Computed values

1. 1,3-CHD on Mo(110) with 2.9 preadsorbed (CH₃)₃CN per nm², 1.75 nm² cell, chd: 1,3-cyclohexadiene: rev-vdW-DF2 (remark: this method missed its lab check on clean surfaces; the clean surface's cell may differ in width) change in adsorption energy from the clean surface (positive if weaker) 1.28 eV